Calculated properties

[a learned potential, on slabs that it relaxed and DFT didn't] Sc7SbSe5 [Cmcm]: Wulff-averaged surface energy from slabs optimized by a machine learning interatomic potential without DFT relaxation = 0.92 J/m^2, area fraction of the dominant facet family in the Wulff shape (MLIP-relaxed slabs, no DFT relaxation) = 49 %, flatness of the Wulff polyhedron based on surface slabs relaxed only with a machine-learned force field = 1.008, elongation of the Wulff construction from slabs optimized with a machine learning interatomic potential but not with DFT = 1.14, sphericity of the equilibrium crystal shape from slabs relaxed with a machine-learning potential rather than DFT = 0.89
[a learned potential, on slabs that it relaxed and DFT didn't] Ba3ZnNb2O9 [P-3m1], face: (0 0 1): Wulff-averaged surface energy from slabs optimized by a machine learning interatomic potential without DFT relaxation = 1.17 J/m^2, area fraction of the dominant facet family in the Wulff shape (MLIP-relaxed slabs, no DFT relaxation) = 39 %, flatness of the Wulff polyhedron based on surface slabs relaxed only with a machine-learned force field = 1.14, elongation of the Wulff construction from slabs optimized with a machine learning interatomic potential but not with DFT = 1, sphericity of the equilibrium crystal shape from slabs relaxed with a machine-learning potential rather than DFT = 0.96, {001} contribution to the surface area of the equilibrium crystal shape (ECS), from slabs optimized with an ML potential rather than DFT = 3 %
[a learned potential, on slabs that it relaxed and DFT didn't] YInO3 [P63cm]: Wulff-averaged surface energy from slabs optimized by a machine learning interatomic potential without DFT relaxation = 1.39 J/m^2, area fraction of the dominant facet family in the Wulff shape (MLIP-relaxed slabs, no DFT relaxation) = 67 %, flatness of the Wulff polyhedron based on surface slabs relaxed only with a machine-learned force field = 1, elongation of the Wulff construction from slabs optimized with a machine learning interatomic potential but not with DFT = 1.662, sphericity of the equilibrium crystal shape from slabs relaxed with a machine-learning potential rather than DFT = 0.90
[a learned potential, on slabs that it relaxed and DFT didn't] Al2IrO6 [P42/mnm]: Wulff-averaged surface energy from slabs optimized by a machine learning interatomic potential without DFT relaxation = 1.392 J/m^2, area fraction of the dominant facet family in the Wulff shape (MLIP-relaxed slabs, no DFT relaxation) = 61 %, flatness of the Wulff polyhedron based on surface slabs relaxed only with a machine-learned force field = 1, elongation of the Wulff construction from slabs optimized with a machine learning interatomic potential but not with DFT = 1.76, sphericity of the equilibrium crystal shape from slabs relaxed with a machine-learning potential rather than DFT = 0.87
[a learned potential, on slabs that it relaxed and DFT didn't] Zr2NiP [P21/m]: Wulff-averaged surface energy from slabs optimized by a machine learning interatomic potential without DFT relaxation = 2.07 J/m^2, area fraction of the dominant facet family in the Wulff shape (MLIP-relaxed slabs, no DFT relaxation) = 29.9 %, flatness of the Wulff polyhedron based on surface slabs relaxed only with a machine-learned force field = 1.01, elongation of the Wulff construction from slabs optimized with a machine learning interatomic potential but not with DFT = 1.02, sphericity of the equilibrium crystal shape from slabs relaxed with a machine-learning potential rather than DFT = 0.93
[a learned potential, on slabs that it relaxed and DFT didn't] Zr2NbC2 [C2/m]: Wulff-averaged surface energy from slabs optimized by a machine learning interatomic potential without DFT relaxation = 2.43 J/m^2, area fraction of the dominant facet family in the Wulff shape (MLIP-relaxed slabs, no DFT relaxation) = 27 %, flatness of the Wulff polyhedron based on surface slabs relaxed only with a machine-learned force field = 1.026, elongation of the Wulff construction from slabs optimized with a machine learning interatomic potential but not with DFT = 1.1, sphericity of the equilibrium crystal shape from slabs relaxed with a machine-learning potential rather than DFT = 0.89
[a learned potential, on slabs that it relaxed and DFT didn't] BaMnAsF [P4/nmm]: Wulff-averaged surface energy from slabs optimized by a machine learning interatomic potential without DFT relaxation = 0.64 J/m^2, area fraction of the dominant facet family in the Wulff shape (MLIP-relaxed slabs, no DFT relaxation) = 96 %, flatness of the Wulff polyhedron based on surface slabs relaxed only with a machine-learned force field = 1.238, elongation of the Wulff construction from slabs optimized with a machine learning interatomic potential but not with DFT = 1, sphericity of the equilibrium crystal shape from slabs relaxed with a machine-learning potential rather than DFT = 0.85
[a learned potential, on slabs that it relaxed and DFT didn't] Ni3Pt2Sn4 [P3m1]: Wulff-averaged surface energy from slabs optimized by a machine learning interatomic potential without DFT relaxation = 1.557 J/m^2, area fraction of the dominant facet family in the Wulff shape (MLIP-relaxed slabs, no DFT relaxation) = 18 %, flatness of the Wulff polyhedron based on surface slabs relaxed only with a machine-learned force field = 1, elongation of the Wulff construction from slabs optimized with a machine learning interatomic potential but not with DFT = 1.12, sphericity of the equilibrium crystal shape from slabs relaxed with a machine-learning potential rather than DFT = 0.98
[a learned potential, on slabs that it relaxed and DFT didn't] Zr3Ta3N [Fd-3m]: Wulff-averaged surface energy from slabs optimized by a machine learning interatomic potential without DFT relaxation = 2.273 J/m^2, area fraction of the dominant facet family in the Wulff shape (MLIP-relaxed slabs, no DFT relaxation) = 41 %, flatness of the Wulff polyhedron based on surface slabs relaxed only with a machine-learned force field = 1, elongation of the Wulff construction from slabs optimized with a machine learning interatomic potential but not with DFT = 1, sphericity of the equilibrium crystal shape from slabs relaxed with a machine-learning potential rather than DFT = 0.97
[a learned potential, on slabs that it relaxed and DFT didn't] Ni2Mn3O8 [P63mc]: Wulff-averaged surface energy from slabs optimized by a machine learning interatomic potential without DFT relaxation = 1.01 J/m^2, area fraction of the dominant facet family in the Wulff shape (MLIP-relaxed slabs, no DFT relaxation) = 64 %, flatness of the Wulff polyhedron based on surface slabs relaxed only with a machine-learned force field = 1, elongation of the Wulff construction from slabs optimized with a machine learning interatomic potential but not with DFT = 1.08, sphericity of the equilibrium crystal shape from slabs relaxed with a machine-learning potential rather than DFT = 0.86
[a learned potential, on slabs that it relaxed and DFT didn't] CuHgF4 [I4/mcm], face: (0 0 1): Wulff-averaged surface energy from slabs optimized by a machine learning interatomic potential without DFT relaxation = 0.53 J/m^2, area fraction of the dominant facet family in the Wulff shape (MLIP-relaxed slabs, no DFT relaxation) = 39 %, flatness of the Wulff polyhedron based on surface slabs relaxed only with a machine-learned force field = 1, elongation of the Wulff construction from slabs optimized with a machine learning interatomic potential but not with DFT = 1.25, sphericity of the equilibrium crystal shape from slabs relaxed with a machine-learning potential rather than DFT = 0.94, {001} contribution to the surface area of the equilibrium crystal shape (ECS), from slabs optimized with an ML potential rather than DFT = 0.00 %
[a learned potential, on slabs that it relaxed and DFT didn't] CeNi2Ga [Pmma]: Wulff-averaged surface energy from slabs optimized by a machine learning interatomic potential without DFT relaxation = 1.478 J/m^2, area fraction of the dominant facet family in the Wulff shape (MLIP-relaxed slabs, no DFT relaxation) = 31 %, flatness of the Wulff polyhedron based on surface slabs relaxed only with a machine-learned force field = 1.43, elongation of the Wulff construction from slabs optimized with a machine learning interatomic potential but not with DFT = 1.13, sphericity of the equilibrium crystal shape from slabs relaxed with a machine-learning potential rather than DFT = 0.93
[a learned potential, on slabs that it relaxed and DFT didn't] Sr2MnTiO6 [Fm-3m]: Wulff-averaged surface energy from slabs optimized by a machine learning interatomic potential without DFT relaxation = 1.45 J/m^2, area fraction of the dominant facet family in the Wulff shape (MLIP-relaxed slabs, no DFT relaxation) = 49 %, flatness of the Wulff polyhedron based on surface slabs relaxed only with a machine-learned force field = 1, elongation of the Wulff construction from slabs optimized with a machine learning interatomic potential but not with DFT = 1, sphericity of the equilibrium crystal shape from slabs relaxed with a machine-learning potential rather than DFT = 0.98
[a learned potential, on slabs that it relaxed and DFT didn't] ordoñezite (ZnSb2O6): Wulff-averaged surface energy from slabs optimized by a machine learning interatomic potential without DFT relaxation = 1.62 J/m^2, area fraction of the dominant facet family in the Wulff shape (MLIP-relaxed slabs, no DFT relaxation) = 29 %, flatness of the Wulff polyhedron based on surface slabs relaxed only with a machine-learned force field = 1, elongation of the Wulff construction from slabs optimized with a machine learning interatomic potential but not with DFT = 1.22, sphericity of the equilibrium crystal shape from slabs relaxed with a machine-learning potential rather than DFT = 0.945
[a learned potential, on slabs that it relaxed and DFT didn't] Ba2Ag2Te3 [C2/m]: Wulff-averaged surface energy from slabs optimized by a machine learning interatomic potential without DFT relaxation = 0.42 J/m^2, area fraction of the dominant facet family in the Wulff shape (MLIP-relaxed slabs, no DFT relaxation) = 31 %, flatness of the Wulff polyhedron based on surface slabs relaxed only with a machine-learned force field = 1.08, elongation of the Wulff construction from slabs optimized with a machine learning interatomic potential but not with DFT = 1.12, sphericity of the equilibrium crystal shape from slabs relaxed with a machine-learning potential rather than DFT = 0.899
[a learned potential, on slabs that it relaxed and DFT didn't] Dy5Se7 [C2/m]: Wulff-averaged surface energy from slabs optimized by a machine learning interatomic potential without DFT relaxation = 0.73 J/m^2, area fraction of the dominant facet family in the Wulff shape (MLIP-relaxed slabs, no DFT relaxation) = 41 %, flatness of the Wulff polyhedron based on surface slabs relaxed only with a machine-learned force field = 1.151, elongation of the Wulff construction from slabs optimized with a machine learning interatomic potential but not with DFT = 1.05, sphericity of the equilibrium crystal shape from slabs relaxed with a machine-learning potential rather than DFT = 0.89
[a learned potential, on slabs that it relaxed and DFT didn't] InSi2Bi [I-42d]: Wulff-averaged surface energy from slabs optimized by a machine learning interatomic potential without DFT relaxation = 0.546 J/m^2, area fraction of the dominant facet family in the Wulff shape (MLIP-relaxed slabs, no DFT relaxation) = 72 %, flatness of the Wulff polyhedron based on surface slabs relaxed only with a machine-learned force field = 1.04, elongation of the Wulff construction from slabs optimized with a machine learning interatomic potential but not with DFT = 1, sphericity of the equilibrium crystal shape from slabs relaxed with a machine-learning potential rather than DFT = 0.92
[a learned potential, on slabs that it relaxed and DFT didn't] Ti3Al7 [I41/amd]: Wulff-averaged surface energy from slabs optimized by a machine learning interatomic potential without DFT relaxation = 1.52 J/m^2, area fraction of the dominant facet family in the Wulff shape (MLIP-relaxed slabs, no DFT relaxation) = 83.6 %, flatness of the Wulff polyhedron based on surface slabs relaxed only with a machine-learned force field = 1.03, elongation of the Wulff construction from slabs optimized with a machine learning interatomic potential but not with DFT = 1, sphericity of the equilibrium crystal shape from slabs relaxed with a machine-learning potential rather than DFT = 0.90
[a learned potential, on slabs that it relaxed and DFT didn't] V2AlB6 [P6/mmm]: Wulff-averaged surface energy from slabs optimized by a machine learning interatomic potential without DFT relaxation = 2.33 J/m^2, area fraction of the dominant facet family in the Wulff shape (MLIP-relaxed slabs, no DFT relaxation) = 50 %, flatness of the Wulff polyhedron based on surface slabs relaxed only with a machine-learned force field = 1.759, elongation of the Wulff construction from slabs optimized with a machine learning interatomic potential but not with DFT = 1, sphericity of the equilibrium crystal shape from slabs relaxed with a machine-learning potential rather than DFT = 0.89
[a learned potential, on slabs that it relaxed and DFT didn't] beta-FeMoO4 [C2/m]: Wulff-averaged surface energy from slabs optimized by a machine learning interatomic potential without DFT relaxation = 0.45 J/m^2, area fraction of the dominant facet family in the Wulff shape (MLIP-relaxed slabs, no DFT relaxation) = 64 %, flatness of the Wulff polyhedron based on surface slabs relaxed only with a machine-learned force field = 1.02, elongation of the Wulff construction from slabs optimized with a machine learning interatomic potential but not with DFT = 1.39, sphericity of the equilibrium crystal shape from slabs relaxed with a machine-learning potential rather than DFT = 0.86
[a learned potential, on slabs that it relaxed and DFT didn't] VCr2C2 [Cmcm]: Wulff-averaged surface energy from slabs optimized by a machine learning interatomic potential without DFT relaxation = 2.76 J/m^2, area fraction of the dominant facet family in the Wulff shape (MLIP-relaxed slabs, no DFT relaxation) = 46 %, flatness of the Wulff polyhedron based on surface slabs relaxed only with a machine-learned force field = 1.04, elongation of the Wulff construction from slabs optimized with a machine learning interatomic potential but not with DFT = 1.02, sphericity of the equilibrium crystal shape from slabs relaxed with a machine-learning potential rather than DFT = 0.91
[a learned potential, on slabs that it relaxed and DFT didn't] ScV2O4 [I41/amd], face: (0 0 1): Wulff-averaged surface energy from slabs optimized by a machine learning interatomic potential without DFT relaxation = 1.27 J/m^2, area fraction of the dominant facet family in the Wulff shape (MLIP-relaxed slabs, no DFT relaxation) = 62 %, flatness of the Wulff polyhedron based on surface slabs relaxed only with a machine-learned force field = 1.02, elongation of the Wulff construction from slabs optimized with a machine learning interatomic potential but not with DFT = 1, sphericity of the equilibrium crystal shape from slabs relaxed with a machine-learning potential rather than DFT = 0.83, {001} contribution to the surface area of the equilibrium crystal shape (ECS), from slabs optimized with an ML potential rather than DFT = 32.2 %
[a learned potential, on slabs that it relaxed and DFT didn't] Ti2Si2O7 [C2/m]: Wulff-averaged surface energy from slabs optimized by a machine learning interatomic potential without DFT relaxation = 1.19 J/m^2, area fraction of the dominant facet family in the Wulff shape (MLIP-relaxed slabs, no DFT relaxation) = 48 %, flatness of the Wulff polyhedron based on surface slabs relaxed only with a machine-learned force field = 1.31, elongation of the Wulff construction from slabs optimized with a machine learning interatomic potential but not with DFT = 1.19, sphericity of the equilibrium crystal shape from slabs relaxed with a machine-learning potential rather than DFT = 0.89
[a learned potential, on slabs that it relaxed and DFT didn't] ZnGaSnSb3 [Imm2]: Wulff-averaged surface energy from slabs optimized by a machine learning interatomic potential without DFT relaxation = 0.68 J/m^2, area fraction of the dominant facet family in the Wulff shape (MLIP-relaxed slabs, no DFT relaxation) = 18 %, flatness of the Wulff polyhedron based on surface slabs relaxed only with a machine-learned force field = 1.078, elongation of the Wulff construction from slabs optimized with a machine learning interatomic potential but not with DFT = 1, sphericity of the equilibrium crystal shape from slabs relaxed with a machine-learning potential rather than DFT = 0.98